DFT results

With r2SCAN, we obtain for the (010) surface of Hg1 Te5 Zn4 in Imm2 (film thickness 10.9 Å) a conduction band minimum below the vacuum level of 3.67 eV.

With LDA, we obtain for a free-standing 2D crystal of H1 Se2 V1 in R3m (layer count 5) (remark: doubtful) a conduction band minimum below the vacuum level of 4.62 eV.

With AM05, we obtain for the (11-20) surface of As3 Ga3 In1 P1 in R3m (film thickness 6.1 Å) a conduction band minimum below the vacuum level of 4.59 eV.

With TPSS, we obtain for the (100) surface of AcHO2 in P21/m (13.0 Å film) a conduction band minimum below the vacuum level of 1.22 eV.

With r2SCAN, we obtain for the (11-20) surface of Ag2 Bi1 P1 Sr2 in P3m1 (film thickness 9.3 Å) a conduction band minimum below the vacuum level of 3.02 eV.

With HISS, we obtain for the (001) surface of BaAuGa in P213 (6.9 Å film) a conduction band minimum below the vacuum level of 2.76 eV.

Calculations on the (11-20) surface of RbZnP in P-6m2 (10.1 Å film) with LDA yield a conduction band minimum below the vacuum level of 2.56 eV.

Calculations on the (100) surface of Ba1 Ge1 Li2 O4 in I-42m (film thickness 5.4 Å) with r2SCAN yield a conduction band minimum below the vacuum level of 2.31 eV.